Simulation summary

| Formula | Case | Theory | Remark | Result |
|---|---|---|---|---|
| hydroxylated α-Al2O3(0001) (5.1 terminal OH/nm², 5.1 bridging OH/nm²) | surface Al atom (bonded to 4 O; 1.7 Å below the surface's top heavy atom; one of 7 alike) | r2SCAN ΔSCF on r2SCAN+rVV10 geometries | - | core-level Al 2p3/2 binding-energy shift (relative to the substrate's own line) -0.37 eV; initial-state part of the Al 2p3/2 shift (relative to the substrate's own line) -0.87 eV; final-state (screening) part of the Al 2p3/2 shift (relative to the substrate's own line) 0.50 eV |
| a-Si3N4 slab terminated by NH2 (4.3 nm⁻²) and NH (4.3 nm⁻²) | tetrakis(dimethylamido)hafnium adsorbed on a full inhibitor layer of benzotriazole (bound by benzotriazole + NH2* → C6H4N3* + NH3; 3.4 per nm²), surface cell area 1.16 nm², p = 10 Pa | transition-state theory on optB88-vdW//r2SCAN+rVV10 | not checked against measurements; one patch of a glass that a learned potential made; the slab has a lower form; with estimated vibrations | log10 of the equilibrium fractional coverage by the intact molecule, ignoring reactions (250 °C) -7.0 |
| Ir(CH2CCH2)(CO)3(a) → Ir(CO)3(a) + CH2CCH2(a) on the iridium (211) surface | - | RPBE//rev-vdW-DF2 | - | activation barrier from the adsorbed reactant 0.37 eV |
| wurtzite ZnO with Na on 4.17% of the cation sites and In on 4.17% of the cation sites | stress-free, one quasi-random Zn44Na2In2O48 cell | LDA | the same calculation in r2SCAN+rVV10 missed its lab check | optical permittivity perpendicular to c 5.14; optical permittivity along c 5.17 |
| the gas-phase dissociative ionization e⁻ + AlHCl2 → AlHCl⁺ + Cl + 2 e⁻ | - | r2SCAN-D4//ωB97X-D3(BJ) | not checked against measurements | thermochemical threshold energy at 0 K 12.55 eV |
| F substituting for O at the head-to-tail 90° (101) domain wall in tetragonal PbTiO3 | charge: +1, defect position (nonpolar parent cell): (0.5, 0.5, 0), domain-wall area per defect: 89 Å² | r2SCAN on r2SCAN+rVV10 geometries | not checked against measurements; the periodic cell distorts the wall's potential step; uncorrected for its images' field, which can attract the wall | binding energy to the wall (positive if they attract) 0.228 eV; size of its energy difference between the two domains 0.010 eV |
| glassy InGaZnO4 | O atom (bonded to 1 Ga and 2 Zn; to 1 In, 1 Ga and 1 Zn without the defect; 3.83 Å from the defect) at an O vacancy holding one H (charge -1; as H on metal; the missing O was bonded to 1 In and 2 Ga; nearest metals Ga at 1.5 Å, Zn at 1.6 Å, Zn at 2.3 Å, Ga at 2.5 Å and Ga at 3.0 Å) | HSE06 on r2SCAN geometries | such values missed their lab check; a learned potential made the glass; metals trap two of the electrons, and in HSE06 such forms are almost never as stable as charge +1 | quadrupole coupling C_Q of ¹⁷O 4.71 MHz |
| OH/H-terminated Si(100)-(2×1) (one of each per dimer, all OH on the same side of the dimer row) | adsorbed atomic S, surface coverage 0.85 nm⁻² | r2SCAN on r2SCAN+rVV10 geometries | a bond of the surface opens | shift of the vacuum level by the adsorbate (relative to the adsorbate-free surface) 0.13 eV |
| addition reaction MoOCl3 + BH3 → MoH(BH2O)Cl3 in the gas phase | - | transition-state theory with Eckart tunneling on ωB97M-V//ωB97X-D3(BJ) | not checked against measurements; part of the path wasn't followed, so the barrier may be higher; overstated, as the saddle lies below the reactants; may be far slower at low pressure | log10 of the rate constant in cm³ molecule⁻¹ s⁻¹ (100 °C, high-pressure limit) -11.6; log10 of the rate constant in cm³ molecule⁻¹ s⁻¹ (200 °C, high-pressure limit) -12.0; log10 of the rate constant in cm³ molecule⁻¹ s⁻¹ (300 °C, high-pressure limit) -12.3; log10 of the rate constant in cm³ molecule⁻¹ s⁻¹ (400 °C, high-pressure limit) -12.5 |
| clean W(110) | C atom (bonded to H and 2 C, and to 2 W of the surface; C-C 1.44 to 1.45 Å, C-surface W 2.56 to 2.57 Å) of intact adsorbed PhSH, surface coverage 0.88 nm⁻² | PBEsol ΔSCF on r2SCAN+rVV10 geometries | not checked against measurements; at best metastable, as a reacted form is lower | core-level C 1s binding-energy shift (relative to C bonded to H and 2 C in gaseous PhSH, 1.39 and 1.39 Å from its heavy neighbours, after adding the adsorbate-free surface's work function) -0.71 eV |
| clean Si(001)-2×1, strained by −1.5% in its plane | reaction P (adatom) + Si (top layer) → P (top layer) + Si (adatom) (incorporation of an adatom), 2.29 nm² cell | RPBE//r2SCAN+rVV10 | not checked against measurements | incorporation energy (negative if favourable) -0.39 eV |
| O vacancy in the vicinity of the a-InGaZnO4/a-Al2O3 interface | layer: amorphous Al2O3, distance from interface 1: 4.3 Å, bonded atoms: 4 Al | HSE06 | one site in one model; one charge is only metastable; includes a wider rearrangement of the stack; a lower structure may be missing; this method missed its lab check; includes rebonding | mass-weighted displacement ΔQ between the charge states (+2/0) 16.2 amu^½ Å |
| aqueous-phase Si–O bond scission by H3PO4 in the Si model cluster SiH(SiH3)2-OH | direct reaction in 1 M etchant without forming an adduct, 3 extra explicit solvent waters | r2SCAN-D4/SMD//B3LYP-D4 | this method missed its lab check | Gibbs energy of the reactant complex relative to the separated reactants (25 °C) 23.4 kJ/mol; Gibbs energy of the transition state relative to the separated reactants (Si-O forms, Si-O breaks and 3 H transfers, 25 °C) 57.2 kJ/mol; Gibbs energy of the product complex relative to the separated reactants (25 °C) 8.0 kJ/mol |
| dried a-SiO2 with strained, exposed Si atoms and 1.4 free OH groups per nm² | Si atom (bonded to H and 3 C) of intact adsorbed SiHMe3, surface coverage 0.69 nm⁻² | r2SCAN ΔSCF on r2SCAN+rVV10 geometries | its lab check passed, but had no case like this; one small patch, and a learned potential made the glass; the surface is metastable, as it has a lower form; at best metastable, as a reacted form is lower | core-level Si 2p3/2 binding energy (from the vacuum level of the adsorbate-free surface, calibrated to one measured line) 107.07 eV; core-level Si 2p3/2 binding-energy shift (relative to the substrate's own line) -1.74 eV; initial-state part of the Si 2p3/2 shift (relative to the substrate's own line) -1.23 eV; final-state (screening) part of the Si 2p3/2 shift (relative to the substrate's own line) -0.51 eV |
| a free-standing (101) film of 3 cation layers cut from tetragonal (P42/nmc) Hf0.5Zr0.5O2 | indexed on a 3.6 × 3.6 × 5.2 Å cell, Hf and Zr in alternate planes, with 4 H2O taken up on each face per 45 Å² cell | r2SCAN+rVV10 | not checked against measurements; it may have no barrier to the lower form; sensitive to the arrangement of H; only metastable | mean bond length of O bound to 3 cations (at the face with the higher vacuum level) 2.07 Å; mean Bader charge of O bound to 3 cations (at the face with the higher vacuum level) -1.29 e; mean bond length of O bound to 4 cations (at the face with the higher vacuum level) 2.24 Å; mean Bader charge of O bound to 4 cations (at the face with the higher vacuum level) -1.33 e; mean bond length of OH bound to 1 cation (at the face with the higher vacuum level) 2.13 Å; mean Bader charge of OH bound to 1 cation (at the face with the higher vacuum level) -0.70 e |
| clean AlN(10-10) | surface Al atom (bonded to 3 N, and to F of the adsorbate; 0.1 Å above the adsorbate-free surface's top heavy atom; Al-N 1.84 to 1.91 Å, Al-adsorbate F 1.71 Å; one of 2 alike) beside reacted WF6 (split into F4W (on Al and N) and 2 × F (on Al)), surface coverage 1.08 nm⁻² | r2SCAN ΔSCF on r2SCAN+rVV10 geometries | its lab check passed, but had no case like this; its calibration, in a metal, may not carry over; other products may be lower | core-level Al 2p3/2 binding energy (from the vacuum level of the adsorbate-free surface, calibrated to one measured line) 78.51 eV |
| hydroxylated monoclinic HfO2(-111) with terminal and bridging OH densities of 2.3 and 2.3 nm⁻² respectively | gain peak (mostly the symmetric C-H stretch of CH3 bonded to Si) in the infrared difference spectrum (after less before, reacting groups only, field normal to the surface, 20 cm-1 line width) of the step O-H* + SiMe3Cl → O-SiMe3* + HCl, lateral cell size 1.3 nm² | r2SCAN+rVV10 | such values missed their lab check in r2SCAN+rVV10; the product may have lower forms | harmonic wavenumber 3009 cm-1 |
| a-In–Ga–Zn–O with cation ratio In:Ga:Zn = 1:1:4 | In atom (with a share of the trapped electrons; neighbours O at 2.10, 2.18, 2.23 and 2.26 Å; nearest metal In at 2.79 Å; 2.48 Å from the defect) at interstitial H (charge -1; as a hydroxyl; nearest metals In at 2.5 Å, Zn at 2.7 Å, Zn at 2.7 Å, Zn at 2.7 Å and Zn at 2.7 Å) | LAK ΔSCF on r2SCAN geometries | not checked against measurements; a learned potential made the glass; metals trap two of the electrons, and in HSE06 such forms are almost never as stable as charge +1; includes a lasting rearrangement of the glass; without the cell's charged background, about 0.2 eV higher per unit of positive charge | core-level In 3d binding-energy shift (relative to its element's mean in the defect-free film) -0.35 eV |
| amorphous Si4O5N2 | reaction Si-O + HF → Si-F + H-O of one molecule with one Si-O bond, at one 1.64 Å bond picked for a low transition state, with the attacked Si bonded to 3 O and 1 N, and the leaving O to 2 Si at an angle of 125° to the bond | PBE0-D3(BJ) on r2SCAN+rVV10 geometries | not checked against measurements; a learned potential made the glass | energy of the molecule beside the bond before it reacts (relative to the free gas and the empty glass) -0.18 eV |
| reaction AlH2(Cp)* → AlH(Cp)* + H* on Al-terminated θ-CuAl2(001) | - | harmonic transition-state theory on optB88-vdW//rev-vdW-DF2 | the same calculation in rev-vdW-DF2 missed its lab check on barriers; the saddle is mainly another motion than the bond's breaking | log10 of the forward rate constant in s⁻¹ (200 °C) 6.8; log10 of the forward rate constant in s⁻¹ (300 °C) 8.0; log10 of the forward rate constant in s⁻¹ (400 °C) 8.8; log10 of the backward rate constant in s⁻¹ (300 °C, per site at unit coverages) 8.8; log10 of the reaction probability per collision from the gas (300 °C) 0.0 |
| the reaction MoOI* → MoO* + I* on Mo(110) | - | harmonic transition-state theory on r2SCAN+rVV10//rev-vdW-DF2 | the same calculation in rev-vdW-DF2 missed its lab check on barriers | log10 of the forward rate constant in s⁻¹ (200 °C) 8.8; log10 of the forward rate constant in s⁻¹ (300 °C) 9.5; log10 of the forward rate constant in s⁻¹ (400 °C) 9.9; log10 of the backward rate constant in s⁻¹ (300 °C, per site at unit coverages) 11.6 |
| vacancy of S beside a vacancy of S across the layer in free-standing monolayer SnS (puckered) | - | dielectric-dependent range-separated hybrid r2SCAN | an unsure charge correction; such values missed their lab check | transition level above valence band (+2/+1) 1.01 eV; transition level below conduction band (+2/+1) 2.07 eV; transition level relative to the vacuum level (+2/+1) -4.66 eV; transition level above valence band (-1/-2) 2.18 eV; transition level below conduction band (-1/-2) 0.90 eV; transition level relative to the vacuum level (-1/-2) -3.49 eV |
| gas-phase reaction V(NtBu)(OMe)3 → V(NtBu)(OMe)2 + OMe | - | PBE0-D3(BJ) | not checked against measurements | bond dissociation enthalpy at 298 K 328.7 kJ/mol; reaction entropy at 298 K and 1 bar 173 J/(mol K) |
| gaseous TeCl(NEtMe) | name: chloro(ethylmethylamido)tellurium | ωB97M-V//ωB97X-D3(BJ) | not checked against measurements; the ion is at best metastable | adiabatic ionization energy 7.76 eV |